When the Cr_{Ga} defect in hexagonal GaN is calculated with r²SCAN with HSE06 band edges (remark: less sure for a partly filled d or f shell; a charge may not be stable; an unsure finite-size correction; the host's gap may be too narrow; this method missed its lab check), the (+3/+2) level relative to the valence band maximum is 0.04 eV and the (+3/+2) level's depth below the conduction band minimum is 3.17 eV.

When the Cr_{Ti} defect in tetragonal PbTiO3 in P4mm, No. 99 is calculated with r²SCAN with HSE06 band edges (remark: less sure for a partly filled d or f shell; a charge may not be stable; the host's gap is unsure; this method missed its lab check), the (+2/+1) level relative to the valence band maximum is 0.23 eV and the (+2/+1) level's depth below the conduction band minimum is 2.83 eV.

We ran HSE06 on the Ir_{In} defect in zinc-blende InP in F-43m, No. 216 (N↑ − N↓ equivalent to 0 μB at q = +2 and 1 μB at q = +1) and found that its (+2/+1) level relative to the valence band maximum is 0.31 eV and its (+2/+1) level's depth below the conduction band minimum is 1.04 eV.

When the Ge_{Be} defect in wurtzite BeO in P6_3mc, No. 186 is calculated with G0W0@r²SCAN + r²SCAN relaxation energies (remark: an unsure finite-size correction; a charge may not be stable; the host's gap may be too narrow; not converged with the cell's size; not checked against measurements), the (+2/+1) level relative to the valence band maximum is 5.94 eV and the (−2/−3) level relative to the valence band maximum is 9.34 eV.

When the O_{i}–H_{i} center in bixbyite In2O3 (lowest formation energy configuration for each q) is calculated with DD-r²SCAN (remark: the pair may not be bound; not checked against measurements), the (+2/+1) level relative to the valence band maximum is 0.98 eV, the pressure coefficient of the (+2/+1) transition level relative to the valence band maximum is -14 meV/GPa and the shift per unit pressure of the (+2/+1) trap depth measured from the conduction band edge, EC − ET is 50 meV/GPa.

We ran r²SCAN with HSE06 band edges on interstitial N in CuAu-ordered GaAlAs2 in P-4m2 (an ordered alloy) (remark: a lower state may be missing) and found that its (+1/0) level relative to the valence band maximum is 0.12 eV, its (+1/0) level's depth below the conduction band minimum is 1.73 eV, its (0/−1) level relative to the valence band maximum is 0.95 eV and its (0/−1) level's depth below the conduction band minimum is 0.89 eV.

When the H_{i}–F_{O} center in beta-Ga2O3 in C2/m, No. 12 (lowest formation energy configuration for each q) is calculated with DD-r²SCAN (remark: the pair may not be bound; not checked against measurements), the (+2/0) level relative to the valence band maximum is 4.59 eV, the pressure coefficient of the (+2/0) transition level relative to the valence band maximum is 9 meV/GPa and the shift per unit pressure of the (+2/0) trap depth measured from the conduction band edge, EC − ET is 36 meV/GPa.

We ran G0W0@r²SCAN + r²SCAN relaxation energies on the N_{i} defect in quartz (SiO2) in P3_221, No. 154 (remark: a lower state may be missing; a charge may not be stable; an unsure finite-size correction; the carriers may be the host's own; the host's gap may be too narrow; not converged with the cell's size; not checked against measurements) and found that its (+3/+2) level relative to the valence band maximum is 0.73 eV.

When the B_{C}–B_{C} center in beta-SiC (lowest formation energy configuration for each q) is calculated with DD-r²SCAN (remark: not checked against measurements), the (0/−1) level relative to the valence band maximum is 1.26 eV, the pressure coefficient of the (0/-1) transition level relative to the valence band maximum is 8 meV/GPa and the shift per unit pressure of the (0/-1) trap depth measured from the conduction band edge, EC − ET is -10 meV/GPa.

When the V_{Si}–Ge_{Si} center in diamond cubic Si in Fd-3m, No. 227 (N↑ − N↓ equivalent to 1 μB at q = +1 and 0 μB at q = 0) is calculated with HSE06 (remark: the spin is unsure), the (+1/0) level relative to the valence band maximum is 0.18 eV and the (+1/0) level's depth below the conduction band minimum is 0.96 eV.

When Zr on B's site in Al7BN8 in Cm (an ordered alloy) is calculated with G0W0@r²SCAN + r²SCAN relaxation energies (remark: less sure for a partly filled d or f shell; the host's gap may be too narrow; not converged with the cell's size; not checked against measurements), the (+1/0) level relative to the valence band maximum is 4.54 eV.

We ran r²SCAN with HSE06 band edges on the Mn_{i} defect in β-Si3N4 in P6_3/m, No. 176 (remark: a lower state may be missing; less sure for a partly filled d or f shell; the carriers may be the host's own; a charge may not be stable; the host's gap may be too narrow) and found that its (−2/−3) level relative to the valence band maximum is 5.44 eV and its (−2/−3) level's depth below the conduction band minimum is 0.33 eV.